{"compound": "cubic Ga4P3N", "space_group": "P-43m", "method": "PET-MAD-S 1.6 (machine-learned potential)", "excess enthalpy over a mechanical mixture of F-43m GaP and F-43m GaN [meV/atom]": 165.5}
{"compound": "tetragonal Ga2PN", "space_group": "P-4m2", "method": "PET-MAD-S 1.6 (machine-learned potential)", "excess enthalpy over a mechanical mixture of F-43m GaP and F-43m GaN [meV/atom]": 247.8}